Simulation summary

| Formula | Space group | Case | Theory | Remark | Result |
|---|---|---|---|---|---|
| Al6 Co1 | R-3m, no. 166 | - | PET-OMat-S (machine-learned potential) | - | elastic stiffness c44 27.96 GPa; Poisson's ratio (Hill) 0.342; polycrystalline longitudinal elastic wave velocity v$_l$ 6.234 km s⁻¹; transverse elastic wave velocity in the polycrystal 3.058 km s⁻¹; Debye temperature Θ$_D$ from the average sound velocity 412.6 K |
| C2 Hf4 In1 Sb1 | P-6m2, no. 187 | external pressure of 5 GPa | WC | doubtful: the average over energy may be far from the value at the Fermi level itself, and can even change the other way | electronic density of states near the Fermi level (within about 0.2 eV) 0.335 states/eV per atom |
| Ba1 Ni1 O5 Yb2 | Immm, no. 71 | +1.5% [001] uniaxial strain, lateral dimensions fixed | HSE06 hybrid DFT | 4f moments left out | net spin moment 0.22 μB per atom |
| Mg2 O7 Ta2 | C2/m, no. 12 | - | HSE06 hybrid DFT | - | electron effective mass 1.79 m0 |
| Nb3FeCu | Fmmm | -1.5% biaxial strain in the (001) plane | DFT (PBEsol) | - | electronic density of states near the Fermi level (within about 0.2 eV) 1.111 states/eV per atom; strain energy 3.107 meV/atom; average in-plane normal stress (+ tensile, − compressive) -2.258 GPa |
| Ag2Al5 | C2/m | - | DFT (PBEsol) | - | lowest zone-center optical phonon frequency (negative if imaginary) 44.52 cm^-1 |
| Ca1 Nb1 O6 Sr2 | C2/m, no. 12 | - | r2SCAN meta-GGA | - | volume per atom 14.5 Å³/atom |
| La2 O4 Pb1 | Cmcm, no. 63 | - | r2SCAN meta-GGA | - | electron effective mass 0.65 m0 |
| Cs2 H6 Si1 | Fm-3m, no. 225 | +2% uniaxial deformation along [001] | GAM | - | volume per atom 18.4 Å³/atom |
| Br3 Rb1 Zr1 | P6$_3$/mmc, no. 194 | - | r2SCAN+SOC | - | electronic density of states near the Fermi level (within about 0.2 eV) 0.498 states/eV per atom |
| Ga1 Sb1 Se1 | Cm, no. 8 | - | rev-vdW-DF2 | - | electron effective mass 0.19 m0 |
| Ag6 Si1 | P4/mmm, no. 123 | - | BEEF-vdW | - | electronic density of states near the Fermi level (within about 0.2 eV) 0.325 states/eV per atom |
| I6 K1 Mn1 Sn1 Tl1 | R3, no. 146 | lattice fixed to that of TlAgMnSnI$_6$ | PBEsol+DMFT | - | largest lasting magnetic moment of any d shell in the paramagnetic regime 4.841 Bohr magnetons; largest unscreened (instantaneous) d-shell local moment 4.858 Bohr magnetons |
| Ga2 Mg2 Se3 Te2 | P-3m1, no. 164 | - | SevenNet-l3i5+D3(BJ) (machine-learned potential) | - | volume per atom 24.9 Å³/atom |
| Np1 Sb1 Te1 | P4/nmm, no. 129 | - | DFT (PBEsol) | - | volume per atom 26.5 Å³/atom |
| cubic double perovskite Sr$_2$AlNbO$_6$ | - | +0.75% equibiaxial strain in (111) | HISS | - | calculated E$_g$^dir 5.361 eV; strain energy 1.715 meV/atom; average in-plane normal stress (+ tensile, − compressive) 3.128 GPa |